First-principles data

[DFT (PBEsol)] TaIrGe (space group F-43m): lowest optical-branch frequency at the BZ center (negative for an imaginary mode) = 181.3 cm^-1, average high-frequency dielectric constant = 18.42, directionally averaged long-wavelength refractive index = 4.292, Δn (ne − no) = 0.000
[LDA (VWN)] RuCoAl₂ (space group No. 225): density of states within about 0.2 eV of the Fermi energy = 0.606 states/eV per atom, mean Fermi velocity ⟨vF⟩ = 4.382 10⁵ m/s